Computed values

crystal	system	functional	remark	adsorption energy E_ads (negative = exothermic) [eV]
HBr/InAs(110), clean surface	associative (non-dissociative) adsorption at 0.64 nm⁻²	r2SCAN+rVV10	this method missed its lab check; at best metastable, as a reacted form is lower in r2SCAN+rVV10	-0.39